crystal  case  method  remark  result
gas-phase reaction Al(CH3)3 + SiH(NH2)3 → AlH(CH3)2 + Si(CH3)(NH2)3  second reactant: a molecular model of a hydride on nitride; surface modeled: silicon nitride  PW6B95-D3(BJ)//ωB97X-D3(BJ)  not checked against measurements; another of the model's groups binds in the highest saddle, which may lie too low  ΔH‡ (298 K, singlet path, vs. separated reactants) 27.3 kJ mol⁻¹
gas-phase reaction SiCl3OC(CH3)(CHC(CH3)(O)) → CH3C(O)CHCCH2 + SiCl3OH  -  r2SCAN-D4//PBE0-D3(BJ)  the same calculation in ωB97M-V missed its lab check on main-group barriers  activation enthalpy at 298 K (one step) 295.4 kJ mol⁻¹
the gas-phase reaction SeH(NiPr2) → Se + HNiPr2  -  ωB97M-V//PBE0-D3(BJ)  not checked against measurements; the products need a change of spin  enthalpy of activation at 298 K (one step) 137.2 kJ mol⁻¹; Δ‡G (one step, 298 K, 1 bar) 139 kJ mol⁻¹; Δ‡G (one step, 500 K, 1 bar) 140 kJ mol⁻¹; Δ‡G (one step, 700 K, 1 bar) 141 kJ mol⁻¹
the gas-phase oxidative addition RhCl(CO)2 + N2H4 → Rh(NH2)2Cl(CO)2  -  PBE0-D3(BJ)//ωB97X-D3(BJ)  the same calculation in ωB97M-V missed its lab check on activation energies; spin-contaminated  ΔH‡ (298 K, singlet path, vs. separated reactants) 57.1 kJ mol⁻¹
gas-phase abstraction from SiBr4 by SiCl3 to form SiBr3 and SiBrCl3  -  r2SCAN-D4//ωB97X-D3(BJ)  the same calculation in ωB97M-V missed its lab check on activation energies  enthalpy of activation at 298 K (doublet pathway, from separated reactants) 14.9 kJ mol⁻¹
the gas-phase reaction MoCl5 + Si(OOH)(OSiH3)3 → Mo(OOSi(OSiH3)3)Cl4 + HCl  second reactant: a molecular model of a hydroperoxide; surface modeled: silica  PW6B95-D3(BJ)//ωB97X-D3(BJ)  not checked against measurements; another of the model's groups binds in the highest saddle, which may lie too low  enthalpy of activation at 298 K (doublet pathway, from separated reactants) 0.0 kJ mol⁻¹
gas-phase protolysis Pt(MeCp)(CH3)3 + HN(CH3)2 → Pt(N(CH3)2)(MeCp)(CH3)2 + CH4  -  PBE0-D3(BJ)//ωB97X-D3(BJ)  the same calculation in ωB97M-V missed its lab check on activation energies  ΔH‡ (298 K, singlet path, vs. separated reactants) 164.0 kJ mol⁻¹
gas-phase reaction Zn(OMe)2 + H2S → Zn(OMe)(SH) + MeOH  -  PBE0-D3(BJ)  not checked against measurements; the reactants first form a complex; the barrier from the reactants' complex may be much higher  Δ‡H (one step, 298 K, from separated reactants) -32.0 kJ mol⁻¹; entropy of the transition state relative to the separated reactants at 298 K and 1 bar, single step -139 J/(mol K)